Calculated properties

Within harmonic transition-state theory on rev-vdW-DF2, the reaction SiH3CH3* → SiH2CH3* + H* on Si-terminated CoSi2(111) precovered with 9.9 Cl per nm² (1.12 nm² cell) (remark: this method missed its lab check on clean surfaces' barriers; the layer has a lower arrangement that the search missed; the surface itself rearranges; the layer rearranges into a higher form than its reference, and a lower one may exist; may include a further rebuilding of the surface) is found to have a log10 of the reaction probability per collision from the gas (300 °C, if the layer doesn't block it) of -21.9.
Y migration by the vacancy mechanism in Nb4N3 (space group I4/mmm) (on Nb's site, paired with a vacancy of Nb) was studied in optB86b-vdW on r2SCAN geometries (remark: the same calculation in r2SCAN missed its lab check), where its activation energy of diffusion at a fixed vacancy concentration equals 3.81 eV.
Cd on Ga's site next to Cd on Ga's site in wurtzite GaN (space group P63mc) (in its lowest form at each charge) was studied in DD-r2SCAN (remark: not checked against measurements), where its relaxation volume (charge 0) equals 16.8 Å³, its slope of the formation energy with tensile biaxial strain in the (001) plane (charge 0) equals -338 meV/%, its slope of the formation energy with tensile strain under uniaxial stress along [100] (charge 0, minimum over orientations) equals -128 meV/% and its slope of the formation energy with tensile strain under uniaxial stress along [100] (charge 0, maximum over orientations) equals -85 meV/%.
Within PBE0-D3(BJ)/SMD//B3LYP-D4 with no outer waters, the complexation reaction [Pt(OH)4(H2O)2] + C3H4N2 ⇌ [Pt(C3H4N2)(OH)4(H2O)] + H2O in aqueous medium (ligand, in any protonation state: pyrazole) (remark: not checked against measurements, and ωB97M-V/SMD's mean absolute error on binding constants is 9.3 log units) is found to have a log10 of the equilibrium constant at 25 °C of 10.5.
Within PBEsol ΔSCF on r2SCAN+rVV10 geometries, a C atom (in C6H14NSi; bonded to H, N and 2 C; one of 2 alike) of reacted SiH3(NiPr2) (split into C6H14NSi (on Pd) and 3 × H (on Pd)) on bare Pd(111) (coverage 0.95 per nm²) (remark: its lab check passed, but had no case like this; other products may be lower; the hole is probably overscreened in this small cell; a charge-transfer final state, so the main line may lie higher) is found to have a core-level C 1s binding energy (from the Fermi level, calibrated to one measured line) of 285.82 eV.
The reaction O-Si(SiCl3)Cl2* + H2O → O-SiCl2(OH)* + SiHCl3 (co-reactant's ligand exchange; following O-H* + Si2Cl6 → O-Si(SiCl3)Cl2* + HCl; the grafted Si is bonded to one O of the surface; SiCl3 = trichlorosilyl) on (101) surface of α-cristobalite SiO2 with 4.9 Q³ silanols per nm² (calculated in a cell of 1.63 square nanometers) was studied in HSE06-D3(BJ)//r2SCAN+rVV10 with a CCSD(T) cluster correction (remark: r2SCAN+rVV10 missed its lab check on barriers; a higher saddle may lie on the way; other bonds change too), where its activation barrier (from the adsorbed state) equals 2.02 eV, its transition-state energy (relative to the separated reactants) equals 1.35 eV and its reverse barrier (from the adsorbed products) equals 2.82 eV.
One H2O molecule in GeSe glass (lowest-energy site in one cell, centered 3.1 Å from the nearest atom of the pristine glass, shortest contact O–Ge 3.01 Å) was studied in r2SCAN+rVV10 (remark: not checked against measurements; a learned potential made the glass), where its solution energy (from the free gas, negative if bound) equals -0.67 eV and its zero-point correction to the solution energy equals 0.05 eV.
Within DFT-HSE06, the Ga_Al–Ga_Al center in alpha-alumina (space group #167) (charge +1, spin 1/2, about C1 symmetry, nucleus: Al with 6 O at 1.85 to 1.97 Å, 3.31 Å from the atom with the most spin) (remark: the sign means little, as η is near 1) is found to have a quadrupole coupling eQVzz/h of ²⁷Al of 1.96 MHz and a field-gradient asymmetry η of 1.
Within rev-vdW-DF2, the band of the O-H stretch of OH bonded to two Hf (the higher in wavenumber of 2 such; one mode per cell) at the reacting site after the step O-H* + O-MoO2Cl* → (O)2MoO2* + HCl (earlier: MoO2Cl2 binds at O-H and loses Cl as HCl) on hydroxylated (001)-oriented monoclinic HfO2 surface with 7.6 × 10¹⁴ bridging OH/cm² (cell covering 1.1 square nanometres) (remark: the product may have lower forms) is found to have a mean length of the stretching bonds of 0.969 Å.
The Al_Sn–Ga_Sn center in rutile tin dioxide (lowest-energy configuration for each charge state) was studied in DFT-HSE06 (remark: the supercell may bias an open shell's anisotropy; not checked against measurements), where its slope of the formation energy with tensile biaxial strain in the (001) plane (charge -1, Fermi level at the valence band top) equals 110 meV/% and its slope of the formation energy with tensile strain under uniaxial stress along [100] (charge -1, Fermi level at the valence band top) equals 23 meV/%.
O2 adsorbed on bare Ge(111), with adatoms and rest atoms (2×2) (coverage 0.60 per nm², reacted: 2 of its O on 1 Ge, inserted into a surface bond, and in the surface 1 Ge-Ge bond opened) was studied in r2SCAN+rVV10 (remark: this method missed its lab check; other products may be lower), where its reactive adsorption energy from the gas (negative if exothermic) equals -2.06 eV.
Within PBEsol ΔSCF on r2SCAN+rVV10 geometries, a C atom (bonded to 3 H and N; one of 6 alike) of intact adsorbed SiH(NMe2)3 on structurally distorted (100)-oriented cubic TaN with a bare surface (surface coverage 0.65 nm⁻²) (remark: not checked against measurements; the thin slab distorts; the surface is metastable, as it has a lower form; the slab is probably too thin, so it may be 0.4 eV off; the hole is probably overscreened in this small cell; a charge-transfer final state, so the main line may lie higher) is found to have a core-level C 1s binding-energy shift (relative to C bonded to 3 H and N in gaseous SiH(NMe2)3, after adding the adsorbate-free surface's work function) of -0.69 eV.
Within r2SCAN+rVV10, a shorted capacitor of wurtzite Al0.67Sc0.33N (0001) on Pt(111) and under Zr-ended ZrN(111) (8 cation planes thick, ordered alloy with zigzag chains of the rarer cation, fcc Pt and rock-salt ZrN strained to fit the film, abrupt single-domain model, polarized away from the top interface, planes counted from the interface that the polarization points away from) (remark: not checked against measurements) is found to have a mean cation Bader charge in cation plane 1 of 2.20 e, a mean cation Bader charge in cation plane 2 of 2.23 e, a mean cation Bader charge in cation plane 3 of 2.23 e, a mean cation Bader charge in cation plane 4 of 2.23 e, a mean cation Bader charge in cation plane 5 of 2.23 e and a mean cation Bader charge in cation plane 6 of 2.23 e.
Within r2SCAN+rVV10, the clean In0.5Ga0.5As(110) surface after uptake of 11.0 Cl atoms/nm² (simulation cell with a 1.46 nm² cross-section parallel to the surface) (remark: a rebuilt layer, which a real surface needn't reach; the alloy is an ordered stand-in) is found to have a number of broken back bonds in the cell of 15.
Within harmonic transition-state theory on RPBE//rev-vdW-DF2, the reaction Ir(Me-amd)(CO)2* → Ir(Me-amd)(CO)* + CO* on Ir(111) precovered with 7.4 Si per nm² (1.61 nm² cell, Me-amd: N,N'-dimethylacetamidinate) (remark: the barrier may be far too high, as the path may not begin at the reactant's lowest pose; may be too fast, as any rise to the separated fragments isn't counted) is found to have a log10 of the reaction probability per collision from the gas (300 °C) of -8.7.
An O atom (bonded to 2 In and 2 Zn; 3.14 Å from the defect) at an O vacancy (charge 0; the missing O was bonded to 1 In and 3 Zn; nearest metals Zn at 1.8 Å, Zn at 1.9 Å, In at 2.2 Å, Zn at 2.8 Å and Zn at 3.4 Å) in In-Zn-O in the amorphous phase (In:Zn at. ratio 1:3) was studied in LAK on r2SCAN geometries (remark: such values missed their lab check; a learned potential made the glass; the sign means little, as η is near 1), where its quadrupole coupling C_Q of ¹⁷O equals -1.00 MHz.
low-density a-SiO2 with one extra Co atom (Fermi energy at midgap) was studied in HSE06 on r2SCAN geometries (remark: not checked against measurements; the glass is a bond-switching model; a higher charge may be more stable), where its most stable charge state equals 1 e.
Ta-site La in amorphous TaC (mean of the per-site values) was studied in DFT-r2SCAN (remark: not checked against measurements; a learned potential made the glass; sites were chosen for an easy hop of the host's atom), where its binding energy to a neighbouring Ta vacancy (positive if they attract) equals 2.04 eV.
Ni_In in Al3As4In (space group #215) (ordered alloy) was studied in r2SCAN with HSE06 band edges (remark: this method missed its lab check), where its highest stable charge equals 0.00 e and its lowest stable charge equals -2 e.
Within HSE06 on r2SCAN geometries, an O atom (bonded to 2 In and 1 Ga; 3.89 Å from the defect) at interstitial H (charge -1; as H on metal; nearest metals Zn at 1.8 Å, In at 1.8 Å, Zn at 3.2 Å, Ga at 3.4 Å and Ga at 3.7 Å) in a-In–Ga–Zn–O with cation ratio In:Ga:Zn = 4:1:1 (remark: such values missed their lab check; a learned potential made the glass; usually not the lowest form at this charge; includes a lasting rearrangement of the glass) is found to have a quadrupole coupling C_Q of ¹⁷O of 5.63 MHz.
Within DFT-HSE06, the F_O–H_i center in magnesium oxide (charge +1, spin 1/2, about C3v symmetry, nucleus: Mg with 1 H at 1.90 Å and 5 O at 1.99 to 2.16 Å, 1.9 Å from the atom with the most spin, mean of 3 alike) (remark: this charge is never the stable one) is found to have a quadrupole coupling eQVzz/h of ²⁵Mg of 4.50 MHz, a field-gradient asymmetry η of 0.18, a net spin on the atom (in its Voronoi cell) of 0.005 electrons, a net p spin on the atom (in its PAW sphere) of 0.002 electrons and a net d spin on the atom (in its PAW sphere) of 0.003 electrons.
interstitial O near the interface of monoclinic HfO2(001) on amorphous SiO2 (5.4 Å into the amorphous SiO2 from interface 2, bonded to 2 Si at charge 0, bonded to 2 Si at charge -2, Fermi level at the VBM of monoclinic HfO2, against O2 molecules) was studied in HISS (remark: one site in one model; the defect moves or rebonds away from this site; not converged with the cell's size; not checked against measurements), where its formation energy (charge -2) equals 7.57 eV.
Within DFT-r2SCAN, a Ga atom (bonded to 5 O; 3.77 Å from the defect) at interstitial H (charge -1; as a hydroxyl; nearest metals In at 2.6 Å, Ga at 2.6 Å, In at 2.6 Å, In at 2.6 Å and Ga at 2.9 Å) in a-In–Ga–Zn–O with cation ratio In:Ga:Zn = 3:2:1 (remark: not checked against measurements; a learned potential made the glass; it may ionize in a larger cell; metals trap two of the electrons, and in HSE06 such forms are almost never as stable as charge +1; without the cell's charged background, about 0.2 eV higher per unit of positive charge; with the core hole its sign may differ) is found to have an initial-state Ga 1s binding-energy shift (relative to its element's mean in the defect-free film) of 0.19 eV and an initial-state Ga 1s binding-energy shift (relative to the same atom without the defect) of -0.28 eV.
Within r2SCAN+rVV10, Gd-doped antipolar orthorhombic Pbca HfO2 with 12.5% Gd on the cation sites and 3.12% charge-compensating O vacancies on the O sites (εxx = εyy = 0% referred to the polar phase's (001) plane, this phase's own lowest-energy orientation, one SQS realization, Hf28Gd4O62) is found to have an effective coordination number of Gd of 6.7, a mean bond length of Gd of 2.316 Å, an effective coordination number of Hf of 6.6, a mean bond length of Hf of 2.128 Å, an effective coordination number of O of 3.4 and a mean bond length of O of 2.140 Å.
Within harmonic transition-state theory on optB88-vdW//rev-vdW-DF2, the step NH3* → NH2* + H* on Si-precovered CsCl-type RuSi(110) (Ru/Si termination, 10.3 Si nm⁻²) (0.97 nm² of surface per periodic cell) (remark: the same calculation in rev-vdW-DF2 missed its lab check on clean surfaces' barriers) is found to have a log10 of the forward rate constant in s⁻¹ (200 °C) of 8.5, a log10 of the forward rate constant in s⁻¹ (300 °C) of 9.2, a log10 of the forward rate constant in s⁻¹ (400 °C) of 9.8, a log10 of the backward rate constant in s⁻¹ (300 °C, per site at unit coverages) of 6.0 and a log10 of the reaction probability per collision from the gas (300 °C) of -0.5.
An O atom (bonded to 1 In and 2 Ga; 2.40 Å from the defect) at an O vacancy (charge +2; the missing O was bonded to 1 In and 2 Ga; nearest metals Ga at 1.7 Å, Ga at 1.8 Å, In at 2.1 Å, Ga at 2.9 Å and Ga at 3.2 Å) in In-Ga-O in the amorphous phase (In:Ga at. ratio 1:1) was studied in DFT-r2SCAN (remark: such values missed their lab check; a learned potential made the glass; includes a lasting rearrangement of the glass), where its quadrupole coupling C_Q of ¹⁷O equals 5.12 MHz and its field-gradient asymmetry η equals 0.40.
the acid (H3O⁺) hydrolysis of the Ga–O bond of the Ga silicate cluster model Ga(OH)2(H2O)–OSi(OH)3 in water (hydrolytic pathway, 1 M etchant, 3 added explicit waters) was studied in PBE0-D3(BJ)/SMD//B3LYP-D4 (remark: this method missed its lab check; includes the metal's uptake of water; the metal may hold too few waters; forms with a further bridge, which can be much lower, were left out), where its Gibbs energy of the reactant complex relative to the separated reactants (25 °C) equals -2.2 kJ/mol and its Gibbs energy of the product complex relative to the separated reactants (25 °C) equals 2.3 kJ/mol.
gaseous FeCp(OH) (name: (cyclopentadienyl)(hydroxo)iron) was studied in CCSD(T)//ωB97X-D3(BJ) (remark: not checked against measurements; spin-contaminated), where its vertical electron affinity equals 0.43 eV, its adiabatic electron affinity equals 0.59 eV and its anion vertical detachment energy equals 0.78 eV.
gaseous Co(CO)(NO)(thf)⁻ (doublet, in loosely held pieces, anion of: carbonyl(nitrosyl)(tetrahydrofuran)cobalt) was studied in ωB97X-D3(BJ), where its shortest Co-C distance equals 1.716 Å and its Co-N distance equals 1.791 Å.
An O atom (bonded to 1 In, 1 Ga and 2 Zn; 3.27 Å from the defect) at an O vacancy with one H 2.2 Å away (charge -1; as H on metal; the missing O was bonded to 2 In and 1 Zn; the metals nearest to the vacant site are In at 1.6 Å, Zn at 1.7 Å, In at 2.4 Å, Ga at 3.3 Å and In at 3.5 Å) in amorphous In-Ga-Zn oxide (In:Ga:Zn = 3:1:1) was studied in DFT-r2SCAN (remark: not checked against measurements; a learned potential made the glass; it may ionize in a larger cell; metals trap two of the electrons, and in HSE06 such forms are almost never as stable as charge +1; without the cell's charged background, about 0.2 eV higher per unit of positive charge; with the core hole its sign may differ), where its initial-state O 1s binding-energy shift (relative to its element's mean in the defect-free film) equals 0.21 eV and its initial-state O 1s binding-energy shift (relative to the same atom without the defect) equals -0.26 eV.
Within LAK on r2SCAN geometries, an H atom (neighbours Zn at 1.76 Å (which has 3 O), Zn at 1.78 Å (3 O), Zn at 1.97 Å (3 O); nearest O at 2.75 and 2.84 Å) at an O vacancy holding one H (charge +1; as H on metal; the missing O was bonded to 4 Zn; nearest metals Zn at 1.9 Å, Zn at 2.0 Å, Zn at 2.0 Å, Zn at 2.6 Å and In at 3.0 Å) in In-Zn-O in the amorphous phase (In:Zn at. ratio 1:5) (remark: such values missed their lab check, which had only other elements; a learned potential made the glass) is found to have a quadrupole coupling C_Q of ²H of 0.037 MHz and a field-gradient asymmetry η of 0.55.
An O atom (neighbours Ga at 1.85 Å (which has 5 O), Ga at 1.85 Å (4 O), Zn at 2.08 Å (4 O)) in a-InGaZnO4 (low density, 4.75 g/cc) (non-defective cell, melt-quench realization 6, spectrum broadened by 1 eV, photon energies calibrated using the experimental ZnO peak) was studied in LAK with a full core hole on r2SCAN geometries (remark: not checked against measurements; a learned potential made the glass), where its peak cross-section of the O K-edge absorption (1st of 3 peaks) equals 1.27 Mb, its peak cross-section of the O K-edge absorption (2nd of 3 peaks) equals 0.68 Mb and its peak cross-section of the O K-edge absorption (3rd of 3 peaks) equals 0.49 Mb.